Formula  Space group  System  Functional  Remark  Result
zinc-blende CdS  F-43m, #216  Ge-for-S substitution  DD-RSH-CAM  a further charge may be stable  most positive stable charge state 4 e; lowest charge state that is stable -1 e
C  Fd-3m  Zn on C's site  r2SCAN with HSE06 band edges  -  most positive stable charge state 1 e; lowest charge state that is stable -2 e
beta-Si3N4  -  interstitial O atom  DD-RSH-CAM  a lower state may be missing; the carriers may be the host's own; a charge may not be stable; this method missed its lab check  most positive stable charge state 2 e
ferroelectric orthorhombic ZrO2  -  Ta-for-Zr substitution  r2SCAN with HSE06 band edges  this method missed its lab check  most positive stable charge state 1 e; lowest charge state that is stable -1 e
wurtzite ZnO  P63mc  Mn on Zn's site  r2SCAN with HSE06 band edges  a charge may not be stable; this method missed its lab check  most positive stable charge state 3 e
alpha-CaF2  -  interstitial Ti atom  r2SCAN with HSE06 band edges  a lower state may be missing; the guest may have taken a host atom's site; a further charge may be stable  most positive stable charge state 4 e
N5 Ta3  Cmcm, #63  interstitial C atom  DD-RSH-CAM  a lower state may be missing; this method missed its lab check  most positive stable charge state 4 e; lowest charge state that is stable -2 e
ordered Hf0.5Zr0.5O2  P-1, #2  interstitial Ti atom, an ordered alloy  DD-RSH-CAM  a lower state may be missing; a further charge may be stable; this method missed its lab check  most positive stable charge state 4 e; lowest charge state that is stable 0.00 e